crystal, system, functional, remark, result
unmodified β-Ga₂O₃(010) surface, "ligand transfer O* + NbCl5 → O-NbCl4* + Cl*, which hands Cl to a top Ga atom (originally bonded to 3 O), 1.37 nm² cell", r²SCAN+rVV10, "includes a rearrangement of the surface; the surface is metastable, as it has a lower form", length of the new Cl-Ga bond in the product 2.27 Å; length of the new Nb-O bond in the product 1.81 Å
WF₆(g) + 6 Al(CH₃)₃(g) → W(s) + 6 Al(CH₃)₂F(g) + 3 C₂H₆(g), -, RPBE//rev-vdW-DF2, "this method missed its lab check, putting depositions too far uphill", electronic reaction energy -7.44 eV; reaction free energy with each gas at 1 bar (200 °C) -8.23 eV; reaction free energy with each gas at 1 bar (300 °C) -8.44 eV; reaction free energy with each gas at 1 bar (400 °C) -8.64 eV
α-H elimination from adsorbed CpRu(CO)2(C2H5) to CpRu(CO)2(CHCH3)* + H* on Ru(10-15) precovered with 8.9 CO/nm², 1.69 nm² cell, harmonic transition-state theory on rev-vdW-DF2, "this method missed its lab check on clean surfaces' barriers; may be too fast, as any rise to the separated fragments isn't counted", log10 of the forward rate constant in s⁻¹ (200 °C) 13.0; log10 of the forward rate constant in s⁻¹ (300 °C) 13.0; log10 of the forward rate constant in s⁻¹ (400 °C) 12.9
Ga-vacancy defect near the interface of a pseudomorphically strained Al₀.₂₅Ga₀.₇₅N epilayer on GaN(0001), "3.5 Å into the Al0.25Ga0.75N from interface 2, the N face, (000-1), of GaN against Al0.25Ga0.75N, at a site bonded to 4 N", DFT-r2SCAN, one site in one model; one charge is only metastable; the defect moves or rebonds away from this site; includes a wider rearrangement of the stack; the same calculation in HSE06 missed its lab check, transition level above valence band of GaN (+4/+3) -0.50 eV; transition level above valence band of GaN (+3/0) -0.05 eV
AlN(0001) with 0.75 F per top-layer Al atom, "surface Al atom (bonded to 3 N, and to O of the adsorbate; 1.7 Å below the adsorbate-free surface's top heavy atom) beside intact adsorbed MeOH, coverage 1.00 per nm²", r²SCAN ΔSCF on r²SCAN+rVV10 geometries, "its lab check passed, but had no case like this; the slab has an unscreened polarization field; a bond of the surface opens", final-state (screening) part of the Al 2p3/2 shift (relative to the substrate's own line) 0.28 eV
pristine RuAl (110) facet, "C atom (in C14H17Ru; bonded to 2 C and Ru, and to Ru of the surface) of reacted Ru(EtCp)2 (split into C14H17Ru (on Al and Ru) and H (on Ru)), coverage 1.00 per nm²", RPBE ΔSCF on r²SCAN+rVV10 geometries, not checked against measurements; other products may be lower, "core-level C 1s binding-energy shift (relative to C bonded to H, 2 C and Ru in gaseous Ru(EtCp)2, the higher in binding energy of 2 such, after adding the adsorbate-free surface's work function) -0.84 eV"
H-terminated Ge(100)-(2×1) (one H per dimer atom), "Zr atom (in C6H18N3Zr; bonded to 3 N, and to Ge of the surface) of the adsorbed product of the step Ge-H* + Zr(NMe2)4 → Ge-Zr(NMe2)3* + HNMe2, coverage 0.78 per nm²", r²SCAN ΔSCF on r²SCAN+rVV10 geometries, "its lab check passed, but had no case like this; its calibration, in a metal, may not carry over; the product may have lower forms; less sure for a transition metal in a compound", "core-level Zr 3d5/2 binding energy (from the vacuum level of the adsorbate-free surface, calibrated to one measured line) 185.09 eV"
Ga on Hf's site near the interface of amorphous HfO2 on amorphous InGa3Zn2O8, "6.1 Å into the amorphous HfO2 from interface 1, at a site bonded to 7 O", DFT-HSE06, one site in one model; includes a wider rearrangement of the stack; involves a charge at which the stack's own anions bond to each other; this method missed its lab check, effective correlation energy U (charge +1) 0.72 eV; effective correlation energy U (charge 0) -0.74 eV
pristine monoclinic HfO₂(001), "surface Hf atom (bonded to 5 O, and to N of the adsorbate; 0.8 Å below the adsorbate-free surface's top heavy atom) beside intact adsorbed HNMe2, coverage 0.95 per nm²", r²SCAN on r²SCAN+rVV10 geometries, "the surface is metastable, as it has a lower form", "Bader charge of Hf (ground state) 2.59 e; Bader charge of Hf (with the core hole, counting its charge) 2.70 e"
α-cristobalite SiO₂(101) surface with 4.9 single silanols/nm², "etch step (*O)3SiBr + HF(g) → (*O)3SiF + HBr(g) (HF replacing Br), 1.63 nm² cell", r²SCAN+rVV10, not checked against measurements, adsorption energy before reaction (negative if bound) -0.64 eV
GeO₂ (amorphous), "one He atom, at one cell's bottleneck, in a ring of 8 Ge and 8 O atoms, centred 1.98 Å from the nearest atom of the undisturbed glass, closest contact He to O 2.28 Å", rev-vdW-DF2 on r²SCAN+rVV10 geometries, not checked against measurements; a learned potential made the glass, "barrier to permeation (highest point of the easiest path through the glass, relative to the free gas) 0.50 eV; barrier to diffusion (highest point of the easiest path through the glass, relative to the lowest site) 0.56 eV"
perovskite-phase SrHfO₃ with 1 zinc and 2 niobium co-substituted for hafnium in every 8 formula units, "lowest arrangement found, stress-free, space group P-1, pseudocubic axes a ≤ b ≤ c", PBEsol on r²SCAN+rVV10 geometries, not checked against measurements, mean Born effective charge of O along a -2.77 e; mean Born effective charge of O along b -2.74 e; mean Born effective charge of O along c -2.75 e
"metal-insulator-metal stack (amorphous SiO₂, W(110) electrodes, O excess of 1.8 atoms/nm²)", added O atom (bonded to 6 W at 1.96 to 2.68 Å; 3.6 Å into the electrode from the electrode's outer plane) at interstitial O (3.6 Å into the electrode from the electrode's outer plane) in a stack, DFT-r2SCAN, "one small model of the interface; the stack has a lower, rebuilt form", Bader charge of O (ground state) -1.31 e
non-crystalline In-Zn oxide of metal composition In:Zn = 5:1, "O atom (neighbours In at 2.11 Å (which has 5 O), In at 2.14 Å (5 O), In at 2.20 Å (5 O); 3.22 Å from the defect) at an O vacancy (charge +2; the missing O was bonded to 3 In; nearest metals In at 2.3 Å, In at 2.5 Å, In at 3.0 Å, In at 3.6 Å and In at 3.7 Å), 1 eV broadening, energy scale calibrated to ZnO's measured peak", r²SCAN with half a core hole, not checked against measurements; a learned potential made the glass; includes a lasting rearrangement of the glass, peak cross-section of the O K-edge absorption (1st of 5 peaks) 0.79 Mb; peak cross-section of the O K-edge absorption (2nd of 5 peaks) 0.90 Mb; peak cross-section of the O K-edge absorption (3rd of 5 peaks) 0.85 Mb; peak cross-section of the O K-edge absorption (4th of 5 peaks) 0.88 Mb; peak cross-section of the O K-edge absorption (5th of 5 peaks) 0.83 Mb
non-crystalline Ga-Zn oxide of metal composition Ga:Zn = 1:2, "Ga atom (bonded to 4 O; 2.95 Å from the defect) at an O vacancy (charge +2; the missing O was bonded to 1 Ga and 3 Zn; nearest metals Zn at 2.3 Å, Zn at 2.4 Å, Zn at 2.7 Å, Ga at 3.0 Å and Ga at 3.5 Å)", DFT-r2SCAN, such values missed their lab check; a learned potential made the glass, quadrupole coupling C_Q of ⁷¹Ga 39.1 MHz; field-gradient asymmetry η 0.42
aqueous cleavage of the Si-O bond of Si(OH)3-OSO2OH (a cluster model of SiO2 in sulfuric acid) by OH⁻ with N(CH3)4⁺, "3 further explicit waters, etchant at 1 mol/L, its parts already together, associative path", ωB97M-V/SMD//B3LYP-D4, this method missed its lab check, "Gibbs energy of the reactant complex relative to the separated reactants (25 °C) -142.4 kJ/mol; Gibbs energy of the first transition state relative to the separated reactants (Si-O forms, 25 °C) -104.8 kJ/mol; Gibbs energy of the intermediate relative to the separated reactants (adduct, 25 °C) -113.2 kJ/mol; Gibbs energy of the product complex relative to the separated reactants (25 °C) -149.8 kJ/mol"
"tetragonal P42/nmc HfO₂ with La and V substituting 9.38% and 9.38% of the cations, respectively", "stress-free, one quasi-random Hf26La3V3O64 cell", HSE06 on r²SCAN+rVV10 geometries, "not checked against measurements; the tetragonal cell is distorted, and is tetragonal only on average", calculated band gap (counting any defect levels) 3.7 eV
WBr on Si-terminated tetragonal WSi₂(112) with 14.5 preadsorbed Si atoms/nm², 1.24 nm² cell, rev-vdW-DF2, this method missed its lab check on clean surfaces; the surface itself rearranges; the layer rearranges into a lower form than its reference; the search may have missed a lower arrangement of the layer, "formation energy (against W(s), HBr(g) and H2(g)) -0.84 eV; change in adsorption energy from the clean surface (positive if weaker) 0.30 eV"
the aqueous cleavage of the W-O bond of WO2(OH)-OWO2OH (a cluster model of WO3) by HF, "6 further explicit waters, etchant at 1 mol/L, a path on which the metal first binds the new group", r²SCAN-D4/SMD//B3LYP-D4, "this method missed its lab check; the change with temperature is unreliable; the metal has fewer neighbors than in many solids, so may react far more easily than its film; the metal may hold too few waters; ωB97M-V's barriers on metals are below measured ones; forms with a further bridge, which can be much lower, were left out", "log10 of the Eyring rate per bond in s⁻¹ (80 °C, 1 mol/L of etchant) 4.7"
non-crystalline In-Ga oxide of metal composition In:Ga = 1:2, "O atom (bonded to 1 In and 2 Ga at 1.91 to 2.10 Å), defect-free, quenched sample 7", r²SCAN with semicore states, such values missed their lab check; a learned potential made the glass, quadrupole coupling C_Q of ¹⁷O 5.52 MHz
heavily Se-doped 4H-SiC (P6_3mc) with 2.78% substitution on the C sublattice (1.3×10²¹ cm⁻³), "periodic array of neutral dopants, site beside 4 Si (hexagonal), at the undoped r2SCAN lattice, site symmetry m", DFT-r2SCAN, "not checked against measurements; another form is close in energy, and other methods may prefer it", lattice strain along c if the cell were freed 0.670 %; lattice strain perpendicular to c if the cell were freed 0.662 %; linear lattice strain per dopant density 4.95 Å³; calculated change in the band gap from the dopants' lattice strain alone 0.001 eV
"Si₀.₅Ge₀.₅(100) with Si–OH and Ge–H on every dimer, alternating sides along the dimer row", "F atom (bonded to Ge of the surface; accepting an H bond from O) of reacted XeF2 (split into Xe (with no bond to the surface), F (on Ge) and F (on Si)), coverage 0.82 per nm²", r²SCAN on r²SCAN+rVV10 geometries, one random arrangement of the alloy; other products may be lower, "Bader charge of F (ground state) -0.77 e; Bader charge of F (with the core hole, counting its charge) -0.04 e; adsorbate's gain of Bader electrons with the core hole (which overstates the charge transfer) 0.25"
non-crystalline Ga-Zn oxide of metal composition Ga:Zn = 2:1, "Ga atom (bonded to 4 O; 3.03 Å from the defect) at interstitial H (charge -1; as H on metal; nearest metals Ga at 1.6 Å, Ga at 2.7 Å, Zn at 2.8 Å, Zn at 3.0 Å and Ga at 3.0 Å)", LAK on r²SCAN geometries, "such values missed their lab check; a learned potential made the glass; usually not the lowest form at this charge; includes a lasting rearrangement of the glass; the sign means little, as η is near 1", quadrupole coupling C_Q of ⁷¹Ga 12.6 MHz
interstitial N₂ molecule in amorphous In-Ga-Zn oxide (In:Ga:Zn = 1:3:2), mean over sites beside voids, HISS + transition-state theory with r²SCAN prefactors, a learned potential made the glass; not checked against measurements; a lower hop is often missed; one hop doesn't show how mobile it is, "log10 of the lowest-barrier hop's rate per second (charge 0, N2 moves to another place, at 100 °C) -14.7; log10 of the lowest-barrier hop's rate per second (charge 0, N2 moves to another place, at 250 °C) -6.8; log10 of the lowest-barrier hop's rate per second (charge 0, N2 moves to another place, at 400 °C) -2.5"
gas-phase ion-pair formation e⁻ + Nb(O)HEt2 → NbHEt2⁺ + O⁻ + e⁻, -, r²SCAN-D4//ωB97X-D3(BJ), not checked against measurements, thermochemical threshold energy at 0 K 12.54 eV
β-silicon nitride, "O–H complex (O_N–Hᵢ), on the N site with 3 Si neighbours at a mean 1.73 Å, net spin 1 μB at charge -1 and 0 μB at charge -2, in a metastable form at charge -2", r²SCAN + one-dimensional multiphonon theory with HSE06 coupling, "one charge is never the lowest (negative U); the pair isn't bound at some charges; from an extrapolated curve; other routes probably dominate; such values missed their lab check badly, and real capture can be far faster", direct multiphonon capture cross-section at 300 K (hole capture at charge -2) 4.8e-22 cm²
B4 zinc oxide, "Rh substitutional on Zn (Rh_Zn), in its lowest form at each charge", DFT-r2SCAN, not checked against measurements, transition level above valence band (+1/0) 0.60 eV; pressure coefficient of the transition level's height above the valence band (+1/0) -19 meV/GPa; pressure coefficient of the transition level's depth below the conduction band (+1/0) 29 meV/GPa
non-crystalline In-Ga oxide of metal composition In:Ga = 3:1, "In atom (bonded to 6 O at 2.10 to 2.42 Å), defect-free, quenched sample 7", r²SCAN with semicore states, "such values missed their lab check, which had only other elements; a learned potential made the glass; the sign means little, as η is near 1", quadrupole coupling C_Q of ¹¹⁵In -235 MHz
vacant Si site near the interface of Al₂O₃ on 4H-SiC(0001), "0.8 Å into the 4H-SiC from interface 1, the Si face, (0001), of 4H-SiC against Al2O3, at a site bonded to 3 C + 1 O", DFT-HSE06, one site in one model; the defect moves or rebonds away from this site; includes a wider rearrangement of the stack; not converged with the cell's size; a broken-symmetry spin state; this method missed its lab check, effective correlation energy U (charge -2) -1.06 eV
amorphous oxide with a metal composition of In:Ga:Zn = 2:1:1, "Zn atom (bonded to 4 O; 3.54 Å from the defect) at an O vacancy (charge 0; the missing O was bonded to 3 In and 1 Zn; nearest metals Zn at 1.5 Å, In at 2.1 Å, In at 2.1 Å, In at 2.6 Å and In at 3.5 Å)", LAK on r²SCAN geometries, "such values missed their lab check; a learned potential made the glass; it may ionize in a larger cell; the sign means little, as η is near 1", quadrupole coupling C_Q of ⁶⁷Zn -15.1 MHz
dissociation of adsorbed SiHCl₃ into SiCl₃* and H* on Si-terminated NbSi₂(10-12) bearing 7.8 CH₃ per nm², 1.53 nm² cell, harmonic transition-state theory on optB88-vdW//rev-vdW-DF2, "the same calculation in rev-vdW-DF2 missed its lab check on clean surfaces' barriers; the surface itself rearranges; the layer rearranges into a higher form than its reference, and a lower one may exist; may include a further rebuilding of the surface; the saddle is mainly another motion than the bond's breaking; may be too fast, as any rise to the separated fragments isn't counted", "log10 of the forward rate constant in s⁻¹ (200 °C) -1.1; log10 of the forward rate constant in s⁻¹ (300 °C) 1.2; log10 of the forward rate constant in s⁻¹ (400 °C) 2.8; log10 of the reaction probability per collision from the gas (300 °C, if the layer doesn't block it) -10.7"
gaseous RhH(SiHCl2)(EtCp), -, ωB97X-D3(BJ), "a species has a lower, rearranged form", dipole moment 2.92 D